| Formula | Space group | Functional | n-side electron DOS mass [m₀] | Calculated offset of the lowest direct gap above the band gap [eV] |
|---|---|---|---|---|
| PbFCl-type CaClF | - | HSE06 with spin-orbit coupling | 0.64 | 0.00 |
| InAsSe | Pnma, orthorhombic | HSE06 with spin-orbit coupling | 0.40 | 0.02 |
| PbMg2GeN4 | Pmn21 | HSE06 with spin-orbit coupling | 0.23 | 0.00 |
| chalcopyrite MgGeAs2 | - | HSE06 with spin-orbit coupling | 0.18 | 0.00 |
| Sr3Sb2Te2S4 | R-3m, rhombohedral | HSE06 with spin-orbit coupling | 0.31 | 0.00 |
| Cd2SnSiN4 | Pmn21, orthorhombic | HSE06 with spin-orbit coupling | 0.23 | 0.00 |
| CuCdGaS3 | Cm | HSE06 with spin-orbit coupling | 0.21 | 0.00 |
| chalcopyrite BeSiP2 | - | HSE06 with spin-orbit coupling | 0.91 | 0.00 |
| chalcopyrite MgSnAs2 | I-42d | HSE06 with spin-orbit coupling | 0.15 | 0.00 |
| SrSnTeO6 | P312, trigonal | HSE06 with spin-orbit coupling | 0.44 | 0.13 |
| Mg2PtO4 | Imma, orthorhombic | HSE06 with spin-orbit coupling | 1.16 | 0.00 |